Computed values

| crystal | system | method | remark | result |
|---|---|---|---|---|
| InP(110) surface, no adsorbates or surface termination groups | reaction NH3 → NH2* + H* (dissociative adsorption), A = 1.47 nm² per surface cell | transition-state theory on rev-vdW-DF2//r²SCAN+rVV10 | r2SCAN+rVV10 missed its lab check on barriers | log10 of the reaction rate per free site in s⁻¹ from the gas at 1 Torr and 300 °C -4.1; log10 of the reaction rate per free site in s⁻¹ from the gas at 1 Torr and 400 °C -3.2; lg(k/s⁻¹), adsorbed state → TS, at 100 °C -10.7; lg(k/s⁻¹), adsorbed state → TS, at 200 °C -5.8; lg(k/s⁻¹), adsorbed state → TS, at 300 °C -2.7; lg(k/s⁻¹), adsorbed state → TS, at 400 °C -0.4 |
| Ge(111):H | reaction Si2Cl6(g) + H* → SiCl3* + SiHCl3(g) (exchange with a surface group; the two bonds swap partners) at a surface Ge atom, A = 1.25 nm² per surface cell | transition-state theory on r²SCAN+rVV10 | not checked against measurements | log10 of the reaction rate per free site in s⁻¹ from the gas at 1 Torr and 300 °C -16.1; log10 of the reaction rate per free site in s⁻¹ from the gas at 1 Torr and 400 °C -13.6; log10 of the reaction rate per free site in s⁻¹ from the gas at 1 Torr and 500 °C -11.7; lg(k/s⁻¹), adsorbed state → TS, at 300 °C -6.4; lg(k/s⁻¹), adsorbed state → TS, at 400 °C -3.6; lg(k/s⁻¹), adsorbed state → TS, at 500 °C -1.5 |
| adsorbate-free InAs(110) | reaction H2S(g) → SH* + H* (dissociative adsorption; SH goes to the In atom and H to the As atom) at two bonded surface atoms (bare In and bare As), A = 1.57 nm² per surface cell | transition-state theory on rev-vdW-DF2//r²SCAN+rVV10 | r2SCAN+rVV10 missed its lab check on barriers | log10 of the reaction rate per free site in s⁻¹ from the gas at 1 Torr and 400 °C 0.4; log10 of the reaction rate per free site in s⁻¹ from the gas at 1 Torr and 550 °C 0.8; log10 of the reaction rate per free site in s⁻¹ from the gas at 1 Torr and 700 °C 1.2; lg(k/s⁻¹), adsorbed state → TS, at 400 °C 6.0; lg(k/s⁻¹), adsorbed state → TS, at 550 °C 7.3; lg(k/s⁻¹), adsorbed state → TS, at 700 °C 8.1 |
| diamond(100)-(2×1), with one H on each dimer atom | etch step (*C)2(*CH)CH + NF2(g) → (*C)2(*CH)C• + NHF2(g) (NF2• taking H), 1.01 nm² cell | transition-state theory on r²SCAN+rVV10 | this method missed its lab check on barriers; semilocal DFT tends to lower or remove radicals' barriers; the products lie above the transition state | log10 of the reaction rate per free site in s⁻¹ from the gas phase at 1 Torr and 25 °C -11.1; log10 of the reaction rate per free site in s⁻¹ from the gas phase at 1 Torr and 250 °C -5.3; log10 of the reaction rate per free site in s⁻¹ from the gas phase at 1 Torr and 600 °C -2.0; log₁₀[k(25 °C)/s⁻¹] for reaction from the adsorbed complex -3.1 |
| amorphous SiO2 with 4.1 F per nm² | ligand transfer F* + SiHCl(CH3)2 → H* + SiFCl(CH3)2, which hands H to a top Si atom (originally bonded to 3 O and 1 F), 1.45 nm² cell | transition-state theory on HSE06-D3(BJ)//r²SCAN+rVV10 | r2SCAN+rVV10 missed its lab check on barriers; one patch of a glass that a learned potential made; the surface is metastable, as it has a lower form | log10 of the reaction rate per free site (s⁻¹) from the gas at 1 Torr and 150 °C -16.3; log10 of the reaction rate per free site (s⁻¹) from the gas at 1 Torr and 250 °C -13.1; log10 of the reaction rate per free site (s⁻¹) from the gas at 1 Torr and 350 °C -10.9; log10 of the rate coefficient in s⁻¹ for crossing the activation barrier from the adsorbed state, 150 °C -10.4; log10 of the rate coefficient in s⁻¹ for crossing the activation barrier from the adsorbed state, 250 °C -6.1; log10 of the rate coefficient in s⁻¹ for crossing the activation barrier from the adsorbed state, 350 °C -3.2 |
| otherwise H-covered Si(001)-(2×1) with SB steps (rebonded) | reaction SiH2Br2(g) → SiH2Br* + Br* (dissociative adsorption) at two neighbouring rebonded atoms at a step's foot (bare Si and bare Si), A = 4.73 nm² per surface cell | transition-state theory on rev-vdW-DF2//r²SCAN+rVV10 | r2SCAN+rVV10 missed its lab check on barriers; a lower path may exist | log10 of the reaction rate per free site in s⁻¹ from the gas at 1 Torr and 600 °C 3.9; log10 of the reaction rate per free site in s⁻¹ from the gas at 1 Torr and 800 °C 3.4; log10 of the reaction rate per free site in s⁻¹ from the gas at 1 Torr and 1000 °C 3.1 |
| bare m-WO3(001) surface | etch step CHF3(g) → CHF2 (on 1 O) + F (on 1 W) (CHF3 breaking its C-F bond), surface area of 1.08 nm² per cell | transition-state theory on ωB97M-V//r²SCAN+rVV10 | not checked against measurements; a lower path may exist | log10 of the reaction rate per free site (s⁻¹) from the gas at 1 Torr and 25 °C -20.6; log10 of the reaction rate per free site (s⁻¹) from the gas at 1 Torr and 250 °C -11.3; log10 of the reaction rate per free site (s⁻¹) from the gas at 1 Torr and 600 °C -6.1; log10 of the rate coefficient in s⁻¹ for crossing the activation barrier from the adsorbed state, 25 °C -17.5; log10 of the rate coefficient in s⁻¹ for crossing the activation barrier from the adsorbed state, 250 °C -4.9; log10 of the rate coefficient in s⁻¹ for crossing the activation barrier from the adsorbed state, 600 °C 1.8 |
| fluorinated monoclinic HfO2(-111), with 18.3 F per nm² | ligand transfer F* + SiFCl3 → Cl* + SiF2Cl2, which hands Cl to a top Hf atom (originally bonded to 5 F and 3 O), 1.31 nm² cell | transition-state theory on RPBE//r²SCAN+rVV10 | r2SCAN+rVV10 missed its lab check on barriers; the barrier may be largely the molecule's release from another site; the starting site has a lower form; the surface is metastable, as it has a lower form | log10 of the reaction rate per free site (s⁻¹) from the gas at 1 Torr and 150 °C -21.9; log10 of the reaction rate per free site (s⁻¹) from the gas at 1 Torr and 250 °C -17.8; log10 of the reaction rate per free site (s⁻¹) from the gas at 1 Torr and 350 °C -14.9 |
| NH2/NH-terminated β-Si3N4(0001) (6.0 and 6.0 nm⁻², respectively) | reaction N-SiH(NMe2)2* + N → N-SiH(NMe2)(NMeCH2)* + NH (hydrogen abstraction by a radical; following N-H* + SiH(NMe2)3 → N-SiH(NMe2)2* + HNMe2; the grafted Si is bonded to one NH of the surface), in-plane supercell area of 1.50 nm² | transition-state theory on HSE06-D3(BJ)//r²SCAN+rVV10 | not checked against measurements | log10 of the reaction rate per free site (s⁻¹) from the gas phase at 1 Torr and 100 °C 1.0; log10 of the reaction rate per free site (s⁻¹) from the gas phase at 1 Torr and 200 °C 1.8; log10 of the reaction rate per free site (s⁻¹) from the gas phase at 1 Torr and 300 °C 2.3; log10 of the reaction rate per free site (s⁻¹) from the gas phase at 1 Torr and 400 °C 2.7 |
| CoCl2(10-14) | ligand transfer Cl* + CF3COOH → CF3COO* + HCl, which hands CF3COO to a top Co atom (originally bonded to 5 Cl), surface area of 1.49 nm² per cell | transition-state theory on rev-vdW-DF2//r²SCAN+rVV10 | r2SCAN+rVV10 missed its lab check on barriers; a lower path may exist; the products lie above the transition state | log10 of the reaction rate per free site (s⁻¹) from the gas at 1 Torr and 150 °C -1.3; log10 of the reaction rate per free site (s⁻¹) from the gas at 1 Torr and 250 °C -1.1; log10 of the reaction rate per free site (s⁻¹) from the gas at 1 Torr and 350 °C -0.9; log10 of the rate coefficient in s⁻¹ for crossing the activation barrier from the adsorbed state, 150 °C 3.7; log10 of the rate coefficient in s⁻¹ for crossing the activation barrier from the adsorbed state, 250 °C 5.4; log10 of the rate coefficient in s⁻¹ for crossing the activation barrier from the adsorbed state, 350 °C 6.5 |
| bare Pd(111) | reaction H2O → OH* + H* (dissociative adsorption), 1.05 nm² cell | transition-state theory on rev-vdW-DF2//r²SCAN+rVV10 | r2SCAN+rVV10 missed its lab check on barriers; its electronic state is in doubt | log10 of the reaction rate per free site in s⁻¹ from the gas at 1 Torr and 100 °C -4.9; log10 of the reaction rate per free site in s⁻¹ from the gas at 1 Torr and 200 °C -3.3; log10 of the reaction rate per free site in s⁻¹ from the gas at 1 Torr and 300 °C -2.2; log10 of the reaction rate per free site in s⁻¹ from the gas at 1 Torr and 400 °C -1.4; lg(k/s⁻¹), adsorbed state → TS, at 100 °C -0.2; lg(k/s⁻¹), adsorbed state → TS, at 200 °C 2.3 |
| amorphous Al2O3 with 7.2 F/nm² | ligand transfer F* + SiBr4 → Br* + SiFBr3, which hands Br to a top Al atom (originally bonded to 2 O and 2 F), surface area of 1.11 nm² per cell | transition-state theory on ωB97M-V//r²SCAN+rVV10 | r2SCAN+rVV10 missed its lab check on barriers; one patch of a glass that a learned potential made; the surface is metastable, as it has a lower form | log10 of the reaction rate per free site (s⁻¹) from the gas at 1 Torr and 150 °C -1.3; log10 of the reaction rate per free site (s⁻¹) from the gas at 1 Torr and 250 °C -1.0; log10 of the reaction rate per free site (s⁻¹) from the gas at 1 Torr and 350 °C -0.8; log10 of the rate coefficient in s⁻¹ for crossing the activation barrier from the adsorbed state, 150 °C 3.0; log10 of the rate coefficient in s⁻¹ for crossing the activation barrier from the adsorbed state, 250 °C 4.7; log10 of the rate coefficient in s⁻¹ for crossing the activation barrier from the adsorbed state, 350 °C 5.8 |
| HfF4(100) | ligand transfer F* + WCl6 → Cl* + WFCl5, which hands Cl to a top Hf atom (originally bonded to 6 F), 1.52 nm² cell | transition-state theory on RPBE//r²SCAN+rVV10 | r2SCAN+rVV10 missed its lab check on barriers | log10 of the reaction rate per free site (s⁻¹) from the gas at 1 Torr and 150 °C -17.5; log10 of the reaction rate per free site (s⁻¹) from the gas at 1 Torr and 250 °C -14.1; log10 of the reaction rate per free site (s⁻¹) from the gas at 1 Torr and 350 °C -11.8 |
| amorphous Si2N2O surface bearing 1.7 NH2 groups, 3.4 OH groups and 3.4 NH groups per square nanometer | etch step (*N)(*O)2Si(NH2) + H2O(g) → (*N)(*O)Si(NH2)(OH) + *OH (H2O breaking the Si-O back bond), Si center, neighbors before reaction O (1.63 Å), O (1.64 Å), N (1.71 Å) and N (1.72 Å), scission of the 1.63 Å bond, 1.18 nm² cell | transition-state theory on rev-vdW-DF2//r²SCAN+rVV10 | r2SCAN+rVV10 missed its lab check on barriers; a higher saddle may lie on the way; its edge-sharing tetrahedra may be unusually reactive; one patch of a glass that a learned potential made; one site of one small amorphous model; the surface is metastable, as it has a lower form | log10 of the reaction rate per free site in s⁻¹ from the gas phase at 1 Torr and 250 °C -4.7; log10 of the reaction rate per free site in s⁻¹ from the gas phase at 1 Torr and 600 °C -2.0; log₁₀[k(25 °C)/s⁻¹] for reaction from the adsorbed complex -11.6; log₁₀[k(250 °C)/s⁻¹] for reaction from the adsorbed complex -1.3; log₁₀[k(600 °C)/s⁻¹] for reaction from the adsorbed complex 4.2 |
| dimerized Si0.5Ge0.5(100)-(2×1) with all dimer atoms singly capped by fluorine | etch step (*Ge)(*Si)(*SiF)GeF + HF(g) → (*Si)(*SiF)GeF2 + *GeH (HF breaking the Ge-Ge back bond), at the Ge initially bonded to F (1.75 Å), Si (2.40 Å), Si (2.47 Å) and Ge (2.43 Å), breaking its 2.43 Å bond, 1.22 nm² cell | transition-state theory on r²SCAN+rVV10 | this method missed its lab check on barriers; one random arrangement of the alloy | log10 of the reaction rate per free site in s⁻¹ from the gas phase at 1 Torr and 25 °C -15.5; log10 of the reaction rate per free site in s⁻¹ from the gas phase at 1 Torr and 250 °C -7.6; log10 of the reaction rate per free site in s⁻¹ from the gas phase at 1 Torr and 600 °C -3.3; log₁₀[k(25 °C)/s⁻¹] for reaction from the adsorbed complex -14.6; log₁₀[k(250 °C)/s⁻¹] for reaction from the adsorbed complex -3.0; log₁₀[k(600 °C)/s⁻¹] for reaction from the adsorbed complex 3.2 |
| adsorbate-free Ge(001)-(2×1) | reaction H2O(g) → OH* + H* (dissociative adsorption; OH goes to the Ge atom and H to the Sn atom) at the two atoms of one dimer (bare Ge and bare Sn), A = 2.56 nm² per surface cell | transition-state theory on HSE06-D3(BJ)//r²SCAN+rVV10 | r2SCAN+rVV10 missed its lab check on barriers | log10 of the reaction rate per free site in s⁻¹ from the gas at 1 Torr and 300 °C -3.7; log10 of the reaction rate per free site in s⁻¹ from the gas at 1 Torr and 400 °C -2.8; log10 of the reaction rate per free site in s⁻¹ from the gas at 1 Torr and 500 °C -2.1; lg(k/s⁻¹), adsorbed state → TS, at 300 °C 1.8; lg(k/s⁻¹), adsorbed state → TS, at 400 °C 3.3; lg(k/s⁻¹), adsorbed state → TS, at 500 °C 4.5 |